FeHf(SO4)3 (Cc)
functional: r2SCAN+U shifted to the HSE06 gap
onset of direct absorption at 1 per μm: 3.92 eV
calculated onset above band gap: 0.06 eV
onset of direct absorption at 10 per μm: 6.37 eV
direct absorption at 589 nm: 0.00 per μm
efficiency of an ideal solar cell 0.5 μm thick by direct absorption: 0.1 %

Al2IrCa (Pnma, No. 62)
functional: DFT (r2SCAN)
states at the Fermi level: 0.21 per eV per atom

Zr2RhSi (Amm2)
functional: DFT (r2SCAN)
field gradient Vzz (Rh): 9.99 ×10²¹ V/m²
field gradient's asymmetry (Rh): 0.27
field gradient Vzz (Si): 0.62 ×10²¹ V/m²
field gradient's asymmetry (Si): 0.45

MnOHCl (Pnma, No. 62)
functional: r2SCAN+U+rVV10
electrons per atom (filled shells, Mn 3d): 5.2
band centre from the valence band top (filled shells, Mn 3d): -2.43 eV
electrons per atom (filled shells, O 2p): 5.2
band centre from the valence band top (filled shells, O 2p): -4.12 eV
electrons per atom (filled shells, H 1s): 0.3
band centre from the valence band top (filled shells, H 1s): -6.74 eV

MoTaAgO6 (P-31c, No. 163)
functional: DFT (r2SCAN)
electron mass (in the ab plane): 1.6 m_e
electron mass (along c): 2.7 m_e

Nb6NiRh (Pm-3)
functional: DFT (r2SCAN)
field gradient Vzz (Nb): 11.4 ×10²¹ V/m²
field gradient's asymmetry (Nb): 0.32
quadrupole coupling size (Nb): 87.9 MHz
highest NQR line (Nb): 14.5 MHz
field gradient Vzz (Ni): 0.00 ×10²¹ V/m²
field gradient Vzz (Rh): 0.00 ×10²¹ V/m²

MgCaSi2P4 (I-4, No. 82)
functional: DFT (r2SCAN)
electron density of states mass: 0.78 m_e
effective density of conduction states at 300 K: 1.7e+19 per cm³
distance to the next conduction band: 0.16 eV
hole mass: 0.61 m_e
hole density of states mass: 0.68 m_e
effective density of valence states at 300 K: 1.4e+19 per cm³

yttrium dicarbide (C2/m, No. 12)
functional: DFT (r2SCAN)
energy of formation: -0.38 eV per atom
experiment: YC2 (I4/mmm): formation enthalpy = -105 kJ/mol (298 K, solid-state galvanic cell)

IrRhNb14 (Cmmm, No. 65)
functional: DFT (r2SCAN)
field gradient Vzz (Rh): 8.38 ×10²¹ V/m²
field gradient's asymmetry (Rh): 0.58

YNi3Rh2 (Cmmm)
functional: DFT (r2SCAN)
states at the Fermi level: 0.96 per eV per atom

Y6P5Te (C2/m, No. 12)
functional: DFT (r2SCAN)
remark: metallic, and in good metals electrons carry most of the heat
bulk over shear modulus: 1.43
longitudinal sound speed: 5.94 km/s
transverse sound speed: 3.57 km/s
mean sound speed: 3.95 km/s
Debye temperature: 409 K
minimum lattice thermal conductivity: 0.88 W/(m K)

Ti2Sr2BaO7 (I4/mmm, No. 139)
functional: GW (G0W0 from r2SCAN)
calculated least direct gap: 3.90 eV
quasiparticle weight at valence top: 0.73
quasiparticle weight at conduction bottom: 0.75
calculated band gap with spin-orbit coupling: 3.66 eV
calculated least direct gap with spin-orbit coupling: 3.87 eV